First-principles data

Task: estimate the r2SCAN+D3(BJ) result for BiIn3Te6 (space group P21/m).
Answer: mean spacing of the layers 12.42 Å

Q: What does r2SCAN+rVV10 give for SnPO3F (space group P21/c)?
A: The mean spacing of the layers is 6.221 Å.

Q: What does r2SCAN+D3(BJ) give for MoVS3Se (space group Pm)?
A: The mean spacing of the layers is 6.131 Å.

Q: What does r2SCAN+D3(BJ) give for ordered Sb2S1.5Te1.5 (space group P2/m)?
A: The mean spacing of the layers is 10.10 Å.